Simulation summary

Q: What does PBEsol give for Zn₂CdS₃ (#160)?
A: The computed smallest direct gap is 1.445 eV.

Task: estimate the HSE06+BSE result for CdN₆ (#5).
Answer: electron–hole binding energy of the lowest direct excitonic state 1.224 eV and spectral position of the lowest-energy bright exciton 2.935 eV

Task: estimate the LDA result for Cu₄Mg₃S₅Se₂ (#160) (remark: doubtful: it includes the strain energy of another functional's geometry).
Answer: formation energy -0.6 eV/atom

Q: What does HSE06 give for Al₃B₂As₅ (#44) (biaxially strained by +3% in the (100) plane, cell otherwise fixed)?
A: The mean distance to the closest neighbouring atom is 2.251 Å, the distance from arsenic to the closest atom in its first coordination shell is 2.144 Å and the distance from arsenic to the furthest atom in its first coordination sphere is 2.511 Å.

Q: What does r2SCAN+D3(BJ) give for Zn₃HgTeS₃ (#8)?
A: The formation energy is -0.7 eV/atom.

Q: What does r2SCAN+rVV10 give for Pd2Si3 (P63/mmc) (on the lattice of Ni2Si3)?
A: The density of states within about 0.2 eV of the Fermi energy is 0.202 states/eV per atom.

Q: What does PET-MAD-S 1.6 (machine-learned potential) give for CsH2N (Cm) (-1% biaxial strain in the (100) plane) (remark: doubtful: it relaxed to a cell whose proportions differ from the given one's by over 8%; without LO-TO splitting)?
A: The highest-frequency Γ mode without LO–TO splitting is 3435 cm⁻¹.

Task: estimate the LDA result for PtTa (#166).
Answer: density of states within about 0.2 eV of the Fermi energy 0.738 states/eV per atom and ⟨vF⟩ 5.717 10⁵ m/s

Q: What does LDA (VWN) give for Y₂O₂Se (#164) (biaxially strained by +1.2% in the (0001) plane)?
A: The computed energy band gap is 2.1 eV.

Q: What does SevenNet-0 (machine-learned potential) give for Sc₂HgSe₂Te₂ (#5) (biaxially strained by -1.5% in the (001) plane)?
A: The strain energy Es is 1.683 meV atom⁻¹ and the mean biaxial stress (tension positive) is -0.545 GPa.

Task: estimate the HSE06 result for Ga₂Ca₃O₆ (#139) (3 GPa).
Answer: computed smallest direct gap 4.297 eV

Task: estimate the PBEsol result for SrBaTe₂ (#160).
Answer: conduction-band effective mass 0.47 mₑ

Q: What does B1WC give for ZnCd₂PbSe₄ (#6)?
A: The computed smallest direct gap is 2.039 eV.

Task: estimate the HSE06 result for W₂NiCoAs₄ (#164) (using the CoNiW₂P₄ cell parameters) (remark: without LO-TO splitting).
Answer: highest-frequency Γ mode without LO–TO splitting 363 cm⁻¹

Task: estimate the PET-OMat-S (machine-learned potential) result for TaIrRhZn (I-4m2) (-0.75% uniaxial strain along [001]) (remark: without LO-TO splitting).
Answer: highest-frequency Γ mode without LO–TO splitting 192 cm⁻¹

Q: What does HSE06 give for Sc₃MgO (#221)?
A: The volume is 18 Å³/atom.